DFT results

low quartz (silicon(IV) oxide), hydrogen–boron complex (H_i–B_Si), charge +1, spin 1/2, about C1 symmetry, nucleus: Si with 4 O at 1.59 to 1.71 Å, 1.71 Å from the atom with the most spin | HSE (remark: HSE06, which gave the structure, may spread the hole too far; the isotropic part lacks core polarization) | ²⁹Si principal hyperfine coupling constant (smallest in magnitude): 19.2 MHz | middle principal silicon-29 HFC value by magnitude: 20.6 MHz | ²⁹Si principal hyperfine coupling constant of largest magnitude: 20.9 MHz
the gas-phase ion-pair formation e⁻ + SiBr2I → SiBr2⁺ + I⁻ + e⁻ | B2GP-PLYP-D3(BJ)//ωB97X-D3(BJ) (remark: not checked against measurements) | 0 K thermochemical threshold energy: 7.73 eV
gas-phase dissociation LaMeCl2 → LaCl2 + CH3 | PBE0-D3(BJ)//ωB97X-D3(BJ) (remark: not checked against measurements) | bond dissociation energy (BDE) at 0 K: 2.70 eV
amorphous Ga-Zn mixed oxide with a molar Ga-to-Zn ratio of 1:1, O atom (neighbours Ga at 1.82 Å (which has 4 O), Zn at 1.92 Å (4 O), Zn at 1.97 Å (4 O); 2.42 Å from the defect) at interstitial H (charge 0; as H on metal; nearest metals Zn at 1.8 Å, Zn at 1.9 Å, Zn at 2.2 Å, Zn at 2.6 Å and Zn at 2.8 Å) | LAK on r2SCAN geometries (remark: a learned potential made the glass; the structure isn't a minimum in HSE06; this form is never the stable one in HSE06) | isotropic component of the ¹⁷O hyperfine tensor: -43.0 MHz | smallest-magnitude principal component of the oxygen-17 hyperfine interaction: -25.0 MHz | ¹⁷O hyperfine coupling A_yy (intermediate-magnitude principal value): -25.3 MHz | ¹⁷O hyperfine principal value (largest in magnitude): -78.9 MHz
gas-phase reaction GeCl3(OH) → GeCl2(OH) + Cl | PBE0-D3(BJ) | bond-breaking enthalpy at 298 K: 371.7 kJ/mol | entropy change of the reaction at 298 K and 1 bar: 142 J/(mol K)
a 6-atom Mo cluster on monolayer 1T-HfS2, lowest form found, unreacted with the surface | HSE06+D3(BJ)//r2SCAN+rVV10 (remark: the same calculation in r2SCAN+rVV10 missed its lab check; rests on an intact structure that is metastable against reacting with the surface) | energy gain per atom on clustering of isolated adatoms (positive if clustering is favorable): 0.27 eV | cluster binding energy per atom with respect to atoms in vacuum (> 0 if bound): 3.58 eV | fragmentation energy into adsorbed clusters of 4 and 2 atoms: 1.83 eV
elementary step CH2C(C)OH* + * → CHC(C)OH* + H* on Cu(111) | r2SCAN+rVV10//rev-vdW-DF2 (remark: the same calculation in rev-vdW-DF2 missed its lab check) | transition-state energy relative to the adsorbed reactant: 1.20 eV
In2O3 (Ia-3) with Ti on 6.25% of the In sites (1.9×10²¹ cm⁻³), periodic array of neutral dopants, site beside 6 O, at the undoped r2SCAN lattice, site symmetry 2, no spin-orbit coupling | HSE06 on r2SCAN geometries (remark: this method missed its lab check; another form is close in energy, and other methods may prefer it) | calculated E_g(doped) − E_g(undoped), taken between host-like band edges: 0.002 eV
non-crystalline In–Ga–Zn oxide with [In]:[Ga]:[Zn] = 10:1:1, In atom (neighbours O at 2.01, 2.04, 2.11, 2.37 and 2.40 Å; nearest metal In at 3.06 Å; 2.48 Å from the defect) at an O vacancy (charge +2; the missing O was bonded to 3 In; nearest metals In at 2.3 Å, In at 2.5 Å, In at 3.0 Å, In at 3.2 Å and In at 3.5 Å) | HSE06 ΔSCF on r2SCAN geometries (remark: not checked against measurements; a learned potential made the glass; without the cell's charged background, about 0.2 eV higher per unit of positive charge) | In 3d chemical shift in binding energy, referenced to the average of all In sites in the defect-free film: 0.65 eV
gaseous CH2CHNCH2, 10 Pa in 100 Pa N2 | unimolecular rate theory on PBE0-D3(BJ) (remark: the same calculation in ωB97M-V missed its lab check on main-group rates; faster routes may be missing) | log10 of the upper limit to the total single-step unimolecular decomposition rate in s⁻¹ at 100 °C: -31.8 | log10 of the upper limit to the total single-step unimolecular decomposition rate in s⁻¹ at 200 °C: -21.2 | log10 of the upper limit to the total single-step unimolecular decomposition rate in s⁻¹ at 300 °C: -14.5 | log10 of the upper limit to the total single-step unimolecular decomposition rate in s⁻¹ at 400 °C: -9.8 | temperature at which the maximum estimate of the total one-step unimolecular dissociation rate reaches 0.01 s⁻¹: 705 °C
β-carborundum, arsenic diffusing interstitially, path: the lowest for long-range travel, charge +1 | GGA-PBEsol (remark: a change of spin could lower the barrier; not checked against measurements) | migration energy: 2.67 eV
dissociation of rearranged VH4⁺ into VH3 and H⁺ in the gas phase | ωB97M-V//ωB97X-D3(BJ) (remark: not checked against measurements) | dissociation energy (T = 0 K): 8.64 eV